First-principles data

| Compound | System | Functional | Remark | Result |
|---|---|---|---|---|
| Al(N(CH3)2)3I* → Al(N(CH3)2)2I* + N(CH3)2* on the Al-terminated Al3Ta(110) surface | - | r²SCAN+rVV10//rev-vdW-DF2 | the same calculation in rev-vdW-DF2 missed its lab check; the barrier may be too low, as DFT didn't follow the whole path | activation energy from the adsorbed reactant 0.28 eV |
| reaction Mo(CH2CHCH2)Cp(CO)2* → Mo(CH2CHCH)Cp(CO)2* + H* on Mo(110) precovered with 1.7 CH2CHCH2 per nm² | 1.75 nm² cell | RPBE//rev-vdW-DF2 | an adsorbed state may be short-lived | activation energy from the adsorbed reactant 0.48 eV |
| reaction Ru(dmpd)* → Ru* + dmpd* on Ru(0001) | dmpd: 2,4-dimethylpentadienyl | RPBE//rev-vdW-DF2 | the barrier may be too low, as DFT didn't follow the whole path | activation energy from the adsorbed reactant 1.16 eV |
| the reaction H2O* → OH* + H* on Rh(111) precovered with 7.9 O per nm² | 1.01 nm² cell | r²SCAN+rVV10//rev-vdW-DF2 | the same calculation in rev-vdW-DF2 missed its lab check on clean surfaces' barriers; the layer rearranges into a higher form than its reference, and a lower one may exist; the barrier may be too high, as the path starts above the reactants' lowest state; the search may have missed a lower arrangement of the layer; the slab's lower magnetic state isn't used | activation energy from the adsorbed reactant 2.19 eV; reverse E_a relative to isolated adsorbed products 1.30 eV |
| splitting of chemisorbed SiH2N(CH3)2 into adsorbed SiHN(CH3)2 and a hydrogen adatom on Si-terminated C54-type TiSi2(111) | - | r²SCAN+rVV10//rev-vdW-DF2 | the same calculation in rev-vdW-DF2 missed its lab check | activation energy from the adsorbed reactant 0.70 eV |
| the reaction HCOOH* → HCO* + OH* on W(110) | - | optB88-vdW//rev-vdW-DF2 | the same calculation in rev-vdW-DF2 missed its lab check | activation energy from the adsorbed reactant 0.21 eV; E_a,app (from the gas-phase reactant) -1.60 eV |
| dissociation of adsorbed N2 into 2 adsorbed N atoms on Ir(111) at a F precoverage of 13.6 nm⁻² | 1.03 nm² cell | optB88-vdW//rev-vdW-DF2 | the same calculation in rev-vdW-DF2 missed its lab check on clean surfaces' barriers; the barrier may be too high, as the path starts above the reactants' lowest state | activation energy from the adsorbed reactant 3.76 eV; reverse E_a relative to isolated adsorbed products 0.91 eV; E_a,app (from the gas-phase reactant) 2.72 eV; TS energy shift, covered minus clean surface, gas-referenced 0.78 eV |
| Cl atom transfer from adsorbed SiClOH to the Si-terminated (112) surface of tetragonal MoSi2, leaving SiOH* | - | rev-vdW-DF2 | this method missed its lab check | activation energy from the adsorbed reactant 0.35 eV |
| Al(CH2CHCH2)(C2H5)* fragmentation step giving Al(C2H5)* + CH2CHCH2* on an IrAl(110) slab with an Al/Ir mixed termination | - | rev-vdW-DF2 | this method missed its lab check | activation energy from the adsorbed reactant 0.27 eV |
| dissociation of adsorbed CH2NH into adsorbed CHNH and H on the Co/Si-terminated CoSi(100) surface | - | RPBE//rev-vdW-DF2 | - | activation energy from the adsorbed reactant 0.81 eV; E_a,app (from the gas-phase reactant) -0.42 eV |
| Ta(NH3)I3(ads) → TaI3(ads) + NH3(ads) on ε-TaN(10-11) (N termination) | - | r²SCAN+rVV10//rev-vdW-DF2 | the same calculation in rev-vdW-DF2 missed its lab check; only an estimate, as no saddle converged | activation energy from the adsorbed reactant 0.76 eV |
| reaction Ni(cyclo[C(CHCH3)CHCHCHCH])(EtCp)* → Ni(EtCp)* + cyclo[C(CHCH3)CHCHCHCH]* on Ni-terminated δ-Ni2Si(100) (axes b < a < c) | - | optB88-vdW//rev-vdW-DF2 | the same calculation in rev-vdW-DF2 missed its lab check; the saddle has no imaginary mode on a rigid slab; the barrier may be too low, as DFT didn't follow the whole path | activation energy from the adsorbed reactant 0.56 eV |
| conversion of surface-bound SiI2OC(CH3)(CHC(CH3)(O)) to surface-bound SiIOC(CH3)(CHC(CH3)(O)) plus one I adatom on the silicon-terminated (011) face of MnP-type RhSi (b the shortest axis, c the longest) | - | r²SCAN+rVV10//rev-vdW-DF2 | the same calculation in rev-vdW-DF2 missed its lab check; the barrier may be too low, as DFT didn't follow the whole path | activation energy from the adsorbed reactant 0.48 eV |
| the reaction Al(C2H5)(hfac)* → Al(hfac)* + C2H5* on Al-terminated θ-CuAl2(001) | hfac: hexafluoroacetylacetonate | RPBE//rev-vdW-DF2 | - | activation energy from the adsorbed reactant 1.10 eV |
| dissociation of adsorbed NHCHCHN into adsorbed NCHCHN and H on the Al/Ni-terminated NiAl(110) surface | - | RPBE//rev-vdW-DF2 | - | activation energy from the adsorbed reactant 1.20 eV |
| decomposition HCN* → CN* + H* over Si-terminated IrSi(011), indexed with b < a < c | - | r²SCAN+rVV10//rev-vdW-DF2 | the same calculation in rev-vdW-DF2 missed its lab check | activation energy from the adsorbed reactant 1.12 eV; E_a,app (from the gas-phase reactant) -0.45 eV |